DFT results

Formula, Symmetry, Case, Functional, Remark, Result
(101) face of alpha-cristobalite SiO2 carrying 4.9 hydroxyls per square nanometre as single silanols, -, "N atom (in C8H14HfNO; bonded to 2 C and Hf) of the adsorbed product of the step O-Hf(C5H5)(NMe2)2* + MeOH → O-Hf(C5H5)(NMe2)(OMe)* + HNMe2 (earlier: HfCp(NMe2)3 binds at O-H and loses NMe2 as HNMe2), at a coverage of 0.61/nm²", PBEsol ΔSCF on r2SCAN+rVV10 geometries, not checked against measurements; the product may have lower forms, N 1s core-level shift relative to N bonded to 2 C and one Hf in gas-phase CpHf(NMe2)3 0.18 eV
beta-trisilicon tetranitride, P63/m, "nitrogen–silicon divacancy, charge -1, on the N site with 3 Si at 1.73 Å and the N site with 3 Si at 1.73 to 1.74 Å, atom: N with 1 N at 1.52 Å and 2 Si at 1.72 to 1.76 Å, part of the defect", r2SCAN ΔSCF, such values missed their lab check, "N 1s core-level binding energy shift relative to the average over N sites in the perfect crystal 0.56 eV; initial-state component of the N 1s XPS chemical shift, referenced to the mean of all nitrogen sites in the defect-free crystal 0.64 eV; core-hole screening component of the N 1s XPS chemical shift with respect to the mean over nitrogen sites in the defect-free crystal -0.08 eV"